| Crystal | Case | Functional | Remark | Polarization induced by 1 MV/cm (normal to the film, in the softer sense) [μC/cm²] | Energy density stored at 1 MV/cm (normal to the film, in the softer sense) [J/cm³] |
|---|---|---|---|---|---|
| rutile TiO2 with 2 Al_Ti and 1 V_O per 8-f.u. cell | lowest-energy configuration found, (101) film under -1% biaxial strain, space group P1, ideal rutile axes, single domain, 0 K, constant strain | r2SCAN+rVV10 with PBEsol's Born charges and ε∞ | this method missed its lab check; r2SCAN+rVV10 missed a lab check of how strain shifts anatase's soft mode; undoped rutile TiO2 comes out much too soft | 5.09 | 2.53 |
| B1 MgO with 4 substitutional Be on the Mg sublattice per 16-formula-unit supercell | one quasi-random cell, (001) film clamped to the lattice of NbN, space group P1, pseudocubic axes a ≤ b, single domain at 0 K and fixed strain | r2SCAN+rVV10 with PBEsol's Born charges and ε∞ | not checked against measurements; the rock-salt cell is far from its ideal form; r2SCAN+rVV10 missed a lab check of how strain shifts anatase's soft mode; r2SCAN+rVV10 misses the rise in permittivity seen in real (Be,Mg)O films | 0.76 | 0.39 |